First-principles data

According to vdW-DF-cx, an ultrathin sheet of NbMoSe4 has a heat of formation of -0.68 eV atom⁻¹.